At the r²SCAN level, A15 Zr3Au (space group Pm-3n) shows a shear modulus G of 56 GPa and an elastic modulus (E) of 146 GPa.
At the r²SCAN+rVV10 level, La2ON (space group I41/amd) shows a shear modulus G of 71 GPa and an elastic modulus (E) of 182 GPa.
According to r²SCAN+rVV10, Sr2Cd2Bi3 (space group C2/m) has a shear modulus G of 20 GPa and an elastic modulus (E) of 50 GPa.
At the r²SCAN+U level, InVI3 (space group Cmcm) shows a shear modulus G of 11 GPa and an elastic modulus (E) of 28 GPa.
At the r²SCAN level, Sr4Ti4CN7 (space group P-42m) shows a shear modulus G of 47 GPa and an elastic modulus (E) of 125 GPa.
According to r²SCAN+U, Sr3Fe2TiO8 (space group P4/mmm) has a shear modulus G of 77 GPa and an elastic modulus (E) of 196 GPa.
According to r²SCAN+rVV10, BaTiN2 (space group Pbca) has a shear modulus G of 44 GPa and an elastic modulus (E) of 114 GPa.
According to r²SCAN, pyrochlore-type WO3 has a shear modulus G of 111 GPa and an elastic modulus (E) of 262 GPa.
According to r²SCAN, ScTi8N9 (space group I4/mmm) has a shear modulus G of 196 GPa and an elastic modulus (E) of 479 GPa.
According to r²SCAN+rVV10, PdO2 (space group Pnnm) has a shear modulus G of 53 GPa and an elastic modulus (E) of 135 GPa.
At the r²SCAN level, K4Li3Tl2Ga3F18 (space group R-3m) shows a shear modulus G of 26 GPa and an elastic modulus (E) of 66 GPa.
At the r²SCAN level, Ca3Cr2O8 (space group R-3c) shows a shear modulus G of 35 GPa and an elastic modulus (E) of 93 GPa.
At the r²SCAN level, In6WO12 (space group R-3) shows a shear modulus G of 70 GPa and an elastic modulus (E) of 184 GPa.
At the r²SCAN level, K8Na3GaAl4F24 (space group Pm-3m) shows a shear modulus G of 20 GPa and an elastic modulus (E) of 53 GPa.
According to r²SCAN, Ru5OsAl7 (space group I4mm) has a shear modulus G of 118 GPa and an elastic modulus (E) of 300 GPa.
According to r²SCAN+rVV10, K5SnO3 (space group C2/m) has a shear modulus G of 5 GPa and an elastic modulus (E) of 13 GPa.
At the r²SCAN+rVV10 level, CdInAsS (space group R3m) shows a shear modulus G of 23 GPa and an elastic modulus (E) of 61 GPa.
According to r²SCAN, Ba3MoO6 (space group P21/c) has a shear modulus G of 30 GPa and an elastic modulus (E) of 82 GPa.
At the r²SCAN level, Sr23HgZr4O32 (space group Amm2) shows a shear modulus G of 54 GPa and an elastic modulus (E) of 134 GPa.
According to r²SCAN, Rb6Cu3MnTa2Se4S8 (space group Fddd) has a shear modulus G of 10 GPa and an elastic modulus (E) of 25 GPa.
At the r²SCAN level, TaW2Mo2 (space group P4/nmm) shows a shear modulus G of 136 GPa and an elastic modulus (E) of 351 GPa.
According to r²SCAN, RhPt4 (space group I4/m) has a shear modulus G of 87 GPa and an elastic modulus (E) of 234 GPa.
At the r²SCAN level, TiMo3C4 (space group Pm) shows a shear modulus G of 197 GPa and an elastic modulus (E) of 493 GPa.
At the r²SCAN level, Nd3Mn4Sn4 (space group Immm) shows a shear modulus G of 46 GPa and an elastic modulus (E) of 113 GPa.